Simulation summary

TiW in Imma
functional: SOGGA
cell volume per atom: 15.7 Å^3/atom